First-principles data

| Crystal | Space group | Functional | Result |
|---|---|---|---|
| NbIr₂ | I4/mmm, #139 | DFT (r2SCAN) | volume per atom 15.8 A^3/atom |
| NaRhF₆ | R3̄, #148 | DFT (r2SCAN) | ρ_calc 3.546 g/cm^3; ⟨d_NN⟩ 1.919 angstrom; average of the 6 shortest interatomic distances from the Rh site 1.867 angstrom |